DFT results

Within AM05, the (11-20) facet of cesium manganese bismuth chloride (CsMnBiCl6) in P312, no. 149 (13.7 Å thick) is found to have a magnetic moment of 0.56 μB/atom.
The (110) surface of CsFe2Se3 in Cmcm (14.8 Å film) was studied in DFT (r2SCAN), where its magnetic moment equals 0.83 μB/atom.
The (001) facet of Mn-Pt-Cu compound MnPt3Cu in Cmcm, no. 63 (3.9 Å thick) was studied in DFT (PBEsol) (remark: not the ground state), where its magnetic moment equals 0.88 μB/atom.
the Mn-In-Ga-Al compound Mn6In3GaAl2 in Cm, no. 8 was studied in DFT (r2SCAN), where its magnetic moment equals 1.75 μB/atom.